Formula; Functional; Remark; Work of separation [J/m²]
Al(100)/Cu₂S(101) junction; r²SCAN+rVV10; this method failed a lab check: work of separation; 1.73